At the PBE level, Sc₂AgNaTe₄ [P4/mmm] shows an enthalpy of formation of -0.8 eV/atom.

According to PBEsol, GaYSc₈N₁₀ [P2/m] has a ΔH_mix relative to Sc₄GaN₅ (R3̄m) and Sc₄YN₅ (R3̄m) of 19.77 meV/atom.

According to PBEsol, Zn₄Hg₂Cd₂P₄BrCl₃ [Fmm2] has a crystallographic density Dx of 5.048 g/cm3, a mean nearest-neighbour distance of 2.401 angstrom, a lattice parameter a of 8.156 angstrom, a lattice parameter b of 17.34 angstrom, a lattice parameter c of 11.14 angstrom and an average distance between Br and its 2 nearest neighbours of 2.614 angstrom.

According to r2SCAN, a Cl dopant on an O site in rutile SnO₂ (site fraction 1/32) has a computed largest Eg near the Fermi energy of 1.423 eV and a computed HOMO-LUMO energy gap ΔEHL of 0.000 eV. In experiments on undoped SnO2 (P42/mnm), the band gap is 3.47 eV (298 K).